Computed values

## BaZrAs2O8 [C2/m]
HSE06 hybrid DFT results
mean distance from the Zr site to its 6 nearest neighbours: 2.078 Å

## Zr3S4Se2 [Cm]
r2SCAN+rVV10 results
mean distance from the Zr site to its 6 nearest neighbours: 2.608 Å